{"formula": "amorphous InGaZnO4 (cooled at 270 K/ps)", "case": "O atom (bonded to 1 In, 2 Ga and 1 Zn; to 1 In, 1 Ga and 1 Zn without the defect; 3.25 Å from the defect) at interstitial H (charge -1; as a hydroxyl; nearest metals Ga at 2.5 Å, In at 2.7 Å, Zn at 3.0 Å, In at 3.4 Å and In at 3.5 Å)", "xc": "r2SCAN", "remark": "not checked against measurements; a learned potential made the glass; it may ionize in a larger cell; metals trap two of the electrons, and in HSE06 such forms are almost never as stable as charge +1; without the cell's charged background, about 0.2 eV higher per unit of positive charge; with the core hole its sign may differ", "initial-state O 1s binding-energy shift (relative to its element's mean in the defect-free film) [eV]": 0.26, "initial-state O 1s binding-energy shift (relative to the same atom without the defect) [eV]": 0.59}
{"formula": "hydroxylated monoclinic HfO2(001) (bridging OH density 7.6 nm⁻²)", "case": "band of the bend of OH bonded to two Hf (the 3rd highest in wavenumber of 3 such; 2 modes per cell) at the reacting site after the step O-H* + SiMe3(NMe2) → O-SiMe3* + HNMe2, simulation cell of 1.1 nm²", "xc": "rev-vdW-DF2", "remark": "not checked against measurements; the product may have lower forms", "infrared intensity (per cell, field normal to the surface) [km/mol]": 7.5}
{"formula": "single tantalum adatom at a close-packed step of W(110)", "xc": "transition-state theory on PBEsol with r²SCAN+rVV10's prefactor", "remark": "the same calculation in r2SCAN+rVV10 missed its lab check on barriers", "rate per path of hopping on the terrace (25 °C) [s⁻¹]": 0.085, "rate per path of hopping on the terrace (100 °C) [s⁻¹]": 39, "rate per path of hopping on the terrace (250 °C) [s⁻¹]": 42000, "rate per path of hopping on the terrace (400 °C) [s⁻¹]": 2e+06}
{"formula": "clean (-111) surface of monoclinic ZrO2", "case": "ordered monolayer of the alcohol C18H38O (R-OH → RO* + H*, R = octadecyl, H* on a surface anion), areal density 4.51 nm⁻², 2-molecule supercell", "xc": "BEEF-vdW on rev-vdW-DF2 geometries", "remark": "not checked against measurements; protons moved, so the layer isn't quite the equation's product", "reaction energy per molecule (from the uncoated surface and the gas, negative if favourable) [eV]": -1.79}
{"formula": "alpha-GeTe", "sg": "R3m", "case": "Ag on Ge's site, in the growth that favours it most, with chemical potentials relative to the elements of -0.12 eV for Ag and -0.06 eV for Ge", "xc": "r²SCAN+rVV10 with HSE06 band edges", "remark": "not checked against measurements", "formation energy with Fermi level at valence band top (charge -1) [eV]": 0.11, "formation energy with Fermi level in mid gap [eV]": -0.25}
{"formula": "β-Si3N4(0001) surface with 6.0 NH2 and 6.0 NH groups per nm²", "case": "C atom (in a molecule with no bond to the surface; bonded to 3 H and C) of intact adsorbed acetic acid, coverage = 0.67/nm2", "xc": "HSE06 ΔSCF on r²SCAN+rVV10 geometries", "remark": "its lab check passed, but had no case like this", "core-level C 1s binding energy (from the vacuum level of the adsorbate-free surface, calibrated to one measured line) [eV]": 289.72}
{"formula": "first transition state in the aqueous cleavage of the Si-Si bond of Si(OH)2-Si on an edge of a ten-atom cage cut from silicon and capped with H, as on a (100) face (a cluster model of silicon) by HF2⁻", "case": "3 further explicit waters, etchant at 1 mol/L, associative path; at this point: Si-F forms and H transfer", "xc": "ωB97M-V/SMD//B3LYP-D4", "Si-Si Wiberg bond order (bond to the leaving group)": 0.83, "intrinsic atomic orbital charge on the central Si [e]": 1.18, "intrinsic atomic orbital charge on the leaving Si [e]": -0.07, "Si-F Wiberg bond order (forming bond)": 0.20}
{"formula": "oxidation of the In–P bond in the InP cluster model InCl2(H2O)-PH2 by H2O2 in aqueous solution", "case": "3 extra explicit H2O, [etchant] = 1 M, multistep oxidation, not the lowest path found", "xc": "LC-ωPBE-D3(BJ)/SMD//B3LYP-D4", "remark": "this method missed its lab check; the metal has fewer neighbors than in many solids, so may react far more easily than its film; the metal may hold too few waters; ωB97M-V's barriers on metals are below measured ones", "Gibbs energy barrier at 25 °C (largest rise from the reactants or any minimum reached first) [kJ/mol]": 136.3}